Simulation summary

r²SCAN predicts that O diffusion along the Σ13 (510)[001] symmetric tilt grain boundary in bcc Mo (remark: this method missed its lab check) has a segregation energy from the energetically most favorable site in bulk molybdenum (negative if exothermic) of -2.64 eV.